Computed values

- Ga$_{3}$Al$_{2}$As$_{4}$Sb (Cm), neutral Sb on the Ga site (site 1 of 3), supercell size: 30 atoms: DFT-PBE (remark: doubtful) net spin moment of the cell 0.223 μB, largest spin moment on one atom 0.026 μB
- AlBN2, (11-20) film, about 8 Å thick ({110} on the underlying cubic axes), with As for the outermost Al: PBEsol0 electron affinity 2.59 eV
- WPb2 (P6222), (0001) surface, 5.1 Å film: DFT-PBE mean distance to the nearest neighbour 2.760 Å, distance between the film's outermost nuclei 3.421 Å, shortest distance between two atoms 2.760 Å
- H$_{2}$NiO$_{2}$ (P-3m1), N incorporated on the O sublattice, 5.56% N-doped, under +0.75% (0001) epitaxial strain: rev-vdW-DF2 net spin moment of the cell 17 μB, largest spin moment on one atom 1.584 μB
- Hf4ZrTi3S16 (P-3m1): DFT-HSE06 calculated widest gap near the Fermi level 0.936 eV, calculated gap between filled and empty levels 0.936 eV
- Pb$_{2}$SbAs$_{3}$O$_{12}$ (P312): SevenNet-l3i5 (machine-learned potential) elastic Debye temperature 378.8 K
- defect chalcopyrite CdAl$_{2}$Te$_{4}$, Zn incorporated on the Al sublattice (site 2 of 2), 1 in every 10 substituted: PET-OMat-S+D3(BJ) (machine-learned potential) substitution energy 0.59 eV
- zinc blende gallium phosphide, neutral Ga on the P site, P-rich limit, 32-atom supercell: PBE+D3(BJ) (remark: doubtful: it includes the strain energy of another functional's geometry) formation energy 3.55 eV
- WMoSi$_{4}$, (100) slab, approximately 8 Å in thickness, {001}-oriented in the parent tetragonal frame, germanium in place of the outermost silicon: optB86b-vdW work function 4.60 eV
- CoNi$_{2}$Sn$_{2}$S$_{2}$ (C2/m): SevenNet-l3i5 (machine-learned potential) bulk modulus 72 GPa
- Sc3AlIn2N6 (C2/m): DFT-r2SCAN mean electron effective mass 0.51 m_e
- Ga2Ta3 (P4/mbm): DFT-r2SCAN calculated band gap 0.00 eV